First-principles data

PBEsol run on InAuSb2 in P-4m2, on the lattice of InGaSb2 (remark: without LO-TO splitting) finished: highest-frequency Γ mode without LO–TO splitting = 167 cm^-1
vdW-DF2 run on Sr3Fe2PbO9 in P-3m1 finished: net magnetic moment μ = 0.5 Bohr magnetons per atom
SCAN+rVV10 run on Cu2ZnGeTe4 in I-4 finished: computed energy band gap = 0.0 eV
HSE06 run on BaSrBiSbO₆ in Cm finished: ΔH_f = -2.1 eV per atom